{"compound": "TiN(111) with a full monolayer of O at the next-layer N lattice sites and 1/3 ML H bonded to O", "system": "reaction O-H* + Mo(cht)(CO)3 → O-Mo(CO)3(cht·H)* (Mo(cht)(CO)3 = tricarbonyl(cycloheptatriene)molybdenum), 0.93 nm² cell, gas at 10 Pa", "method": "transition-state theory on rev-vdW-DF2//r2SCAN+rVV10", "remark": "this method missed its lab check on sticking probabilities; a higher saddle may lie on the way; a lower path may exist; a structure isn't fully relaxed; crowded by its periodic images; with estimated vibrations", "log10 of the rate constant of the reverse reaction in s⁻¹ at 250 °C": 3.7}
{"compound": "bare Ru(0001)", "system": "reaction Ru(EtCp)(dmpd) → C14H19Ru* + H* (by C-H scission; Ru(EtCp)(dmpd) = (2,4-dimethylpentadienyl)(ethylcyclopentadienyl)ruthenium) at a full inhibitor layer of butylphosphonic acid (bound by BuPO3H2 → PC4H10O3* + ½ H2; 5.7 per nm²), less one molecule per cell,, 1.57 nm² cell, gas at 10 Pa", "method": "transition-state theory on r2SCAN+rVV10", "remark": "not checked against measurements; a higher saddle may lie on the way; a product has no bond to the surface, and might desorb; an unconfirmed saddle; the reference layer relaxed to a lower form; with estimated vibrations", "log10 of the rate constant of the reverse reaction in s⁻¹ at 250 °C": -6.6}
{"compound": "amorphous Si₃N₄, surface groups: 4.3 NH₂/nm² + 4.3 NH/nm²", "system": "reaction N-H* + Ru(EtCp)2 → N-Ru(EtCp)* + EtCpH (Ru(EtCp)2 = bis(ethylcyclopentadienyl)ruthenium) at a full inhibitor layer of 2,2,6,6-tetramethyl-3,5-heptanedione (enol) (bound by Hthd + NH2* → C11H19O2* + NH3; 1.7 per nm²), less one molecule per cell,, 1.16 nm² cell, gas at 10 Pa", "method": "transition-state theory on rev-vdW-DF2//r2SCAN+rVV10", "remark": "not checked against measurements; its edge-sharing tetrahedra may be unusually reactive; one patch of a glass that a learned potential made; the reference layer relaxed to a lower form; the slab has a lower form; with estimated vibrations", "log10 of the rate constant of the reverse reaction in s⁻¹ at 250 °C": 8.1, "EA (Arrhenius) for volatile product desorption at 250 °C [eV]": 1.47, "250 °C desorption rate constant of the gaseous product, as log10(k/s⁻¹)": 4.2}
{"compound": "a-HfO₂ slab with 6.7 surface OH per nm²", "system": "reaction O-H* + Hf(NMe2)4 → O-Hf(NMe2)3* + HNMe2 (Hf(NMe2)4 = tetrakis(dimethylamido)hafnium) at a full inhibitor layer of trichloro(propyl)silane (bound by Si(nPr)Cl3 + H* → SiC3H7Cl2* + HCl; 2.5 per nm²), 1.19 nm² cell, gas at 10 Pa", "method": "transition-state theory on ωB97M-V//r2SCAN+rVV10", "remark": "not checked against measurements; a higher saddle may lie on the way; a surface atom is drawn up, over an unknown barrier; an unconfirmed saddle; one patch of a glass that a learned potential made; other bonds change too; with estimated vibrations", "log10 of the rate constant of the reverse reaction in s⁻¹ at 250 °C": -3.2}
{"compound": "bare Cu(111)", "system": "reaction [C4H9O3P]H* + Hf(NEtMe)4 → [C4H9O3P]Hf(NEtMe)3* + HNEtMe (Hf(NEtMe)4 = tetrakis(ethylmethylamido)hafnium) at a full inhibitor layer of butylphosphonic acid (bound by BuPO3H2 → PC4H10O3* + ½ H2; 5.4 per nm²), less one molecule per cell,, 1.48 nm² cell, gas at 10 Pa", "method": "transition-state theory on rev-vdW-DF2//r2SCAN+rVV10", "remark": "not checked against measurements; a chelated product may be lower; a product has no bond to the surface, and might desorb; an unconfirmed saddle; the reference layer relaxed to a lower form; with estimated vibrations", "log10 of the rate constant of the reverse reaction in s⁻¹ at 250 °C": 0.1}
{"compound": "hydroxylated m-ZrO₂(1̄11) with 4.5 × 10¹⁴ bridging OH/cm²", "system": "reaction Zr(NMe2)4 → Zr(NMe2)3* + NMe2* (Zr(NMe2)4 = tetrakis(dimethylamido)zirconium) at a full inhibitor layer of (dimethylamino)trimethylsilane (bound by SiMe3(NMe2) + H* → SiC3H9* + C2H7N; 3.0 per nm²), 1.33 nm² cell, gas at 10 Pa", "method": "transition-state theory on HSE06-D3(BJ)//r2SCAN+rVV10", "remark": "not checked against measurements; a higher saddle may lie on the way; from a constrained structure, not a true saddle; other bonds change too; with estimated vibrations", "log10 of the rate constant of the reverse reaction in s⁻¹ at 250 °C": -4.2}
{"compound": "bare W(110)", "system": "reaction C6H13S* + H2O → HexSH + OH* at a full inhibitor layer of hexanethiol (bound by HexSH → C6H13S* + ½ H2; 6.1 per nm²), 1.48 nm² cell, gas at 10 Pa", "method": "transition-state theory on rev-vdW-DF2//r2SCAN+rVV10", "remark": "r2SCAN+rVV10 missed its lab check on layers' densities and losses; a higher saddle may lie on the way; an unconfirmed saddle; the reference surface relaxed to a lower form; the saddle may be that of another motion; with estimated vibrations", "log10 of the rate constant of the reverse reaction in s⁻¹ at 250 °C": 12.2, "log10 γ (γ = reaction probability per collision) at 250 °C": -16.7}
{"compound": "a-SiO₂ slab with 4.1 surface OH per nm²", "system": "reaction O-H* + Al(iBu)3 → O-Al(iBu)2* + isobutane (Al(iBu)3 = triisobutylaluminium), 1.45 nm² cell, gas at 10 Pa", "method": "transition-state theory on optB88-vdW//r2SCAN+rVV10", "remark": "r2SCAN+rVV10 missed its lab check on sticking probabilities; one patch of a glass that a learned potential made; the reference surface relaxed to a lower form; the slab has a lower form", "log10 of the rate constant of the reverse reaction in s⁻¹ at 250 °C": -5.7, "log10 γ (γ = reaction probability per collision) at 250 °C": 0.0}
{"compound": "a-Al₂O₃ (7.2 OH/nm²) after the reaction O-H* + Ru(EtCp)2 → O-Ru(EtCp)* + EtCpH", "system": "reaction Ru(EtCp)* + H2 → RuH(EtCp)* + H* (with that H on an atom that held the fragment), 1.11 nm² cell, gas at 10 Pa", "method": "transition-state theory on optB88-vdW//r2SCAN+rVV10", "remark": "not checked against measurements; one patch of a glass that a learned potential made; the slab has a lower form", "log10 of the rate constant of the reverse reaction in s⁻¹ at 250 °C": 10.0}
{"compound": "disordered RuO₂ adlayer on Ru(0001) with surface OH coverage of 3.8 per nm² (model of native RuOx on Ru)", "system": "reaction Ru(EtCp)2 → C14H17Ru* + H* (by C-H scission; Ru(EtCp)2 = bis(ethylcyclopentadienyl)ruthenium) at a full inhibitor layer of (dimethylamino)trimethylsilane (bound by SiMe3(NMe2) + H* → SiC3H9* + C2H7N; 2.5 per nm²), 1.57 nm² cell, gas at 10 Pa", "method": "transition-state theory on r2SCAN+rVV10", "remark": "not checked against measurements; a product has no bond to the surface, and might desorb; from a constrained structure, not a true saddle; one patch of a glass that a learned potential made; with estimated vibrations", "log10 of the rate constant of the reverse reaction in s⁻¹ at 250 °C": 9.3}
{"compound": "wurtzite-type CoO(0001) surface with a bridging OH coverage of 5.7 nm⁻² (model of the native oxide of Co)", "system": "reaction [C2H3O2]* + MoCl5 → Cl* + [C2H3O2]MoCl4* at a full inhibitor layer of acetic acid (bound by AcOH + OH* → C2H3O2* + H2O; 5.7 per nm²), 1.40 nm² cell, gas at 10 Pa", "method": "transition-state theory on optB88-vdW//r2SCAN+rVV10", "remark": "not checked against measurements; from a constrained structure, not a true saddle; its electronic state is in doubt; other bonds change too; this method nearly closes the oxide's gap; with estimated vibrations", "log10 of the rate constant of the reverse reaction in s⁻¹ at 400 °C": 8.7}
{"compound": "pristine Co(0001)", "system": "reaction Ru(EtCp)2 → C14H17Ru* + H* (by C-H scission; Ru(EtCp)2 = bis(ethylcyclopentadienyl)ruthenium) at a full inhibitor layer of bis(dimethylamino)dimethylsilane (bound by SiMe2(NMe2)2 → SiC6H17N2* + ½ H2; 0.7 per nm²), 1.47 nm² cell, gas at 10 Pa", "method": "transition-state theory on rev-vdW-DF2//r2SCAN+rVV10", "remark": "not checked against measurements; no path to this product was searched; the inhibitors move aside, over an unknown barrier; with estimated vibrations", "log10 of the rate constant of the reverse reaction in s⁻¹ at 250 °C": -0.5}
{"compound": "pristine Pt(111)", "system": "reaction MoO2Cl2 → MoO2Cl* + Cl* at a full inhibitor layer of trimethoxy(propyl)silane (bound by Si(nPr)(OMe)3 → SiC6H15O3* + ½ H2; 1.8 per nm²), less one molecule per cell,, 1.67 nm² cell, gas at 10 Pa", "method": "transition-state theory on optB88-vdW//r2SCAN+rVV10", "remark": "not checked against measurements; an unconfirmed saddle; with estimated vibrations", "log10 of the rate constant of the reverse reaction in s⁻¹ at 400 °C": 11.6, "log₁₀ of the forward reaction rate per surface site (s⁻¹) at 400 °C, back reaction ignored": 4.2}
{"compound": "pristine Mo(110)", "system": "reaction [C6H5N]H* + MoCl5 → [C6H5N]MoCl4* + HCl at a full inhibitor layer of aniline (bound by aniline → C6H6N* + ½ H2; 2.6 per nm²), 1.54 nm² cell, gas at 10 Pa", "method": "transition-state theory on r2SCAN+rVV10", "remark": "not checked against measurements; each molecule is taken to wait as the bound ion; with estimated vibrations", "log10 of the rate constant of the reverse reaction in s⁻¹ at 400 °C": 7.1, "EA (Arrhenius) for volatile product desorption at 400 °C [eV]": 0.45, "log10 of the pre-exponential factor for product desorption in s⁻¹ at 400 °C": 15.5, "400 °C desorption rate constant of the gaseous product, as log10(k/s⁻¹)": 12.1, "log10 γ (γ = reaction probability per collision) at 400 °C": -1.8}
{"compound": "a-TiO₂ slab with 4.1 surface OH per nm²", "system": "reaction O-H* + Ti(NMe2)4 → O-Ti(NMe2)3* + HNMe2 (Ti(NMe2)4 = tetrakis(dimethylamido)titanium) at a full inhibitor layer of aniline (bound by aniline + OH* → C6H6N* + H2O; 2.7 per nm²), 1.46 nm² cell, gas at 10 Pa", "method": "transition-state theory on optB88-vdW//r2SCAN+rVV10", "remark": "not checked against measurements; a surface atom is drawn up, over an unknown barrier; one patch of a glass that a learned potential made; the top may be a constrained point on the way into the layer; with estimated vibrations", "log10 of the rate constant of the reverse reaction in s⁻¹ at 250 °C": 4.5}
{"compound": "Cu₂O(100) with a bridging OH density of 5.6 nm⁻², as a model of the native oxide on Cu", "system": "reaction O-H* + MoO2Br2 → O-MoO2Br* + HBr, 1.43 nm² cell, gas at 10 Pa", "method": "transition-state theory on HSE06-D3(BJ)//r2SCAN+rVV10", "remark": "r2SCAN+rVV10 missed its lab check on sticking probabilities; the path was followed in a higher electronic state", "log10 of the rate constant of the reverse reaction in s⁻¹ at 250 °C": 6.2, "log10 γ (γ = reaction probability per collision) at 250 °C": 0.0}